{"formula": "Au2 Br1 Cl3 Cs3 I1", "sg": "I-4m2, #119", "xc": "r2SCAN meta-GGA", "conduction-band effective mass [mₑ]": 0.24}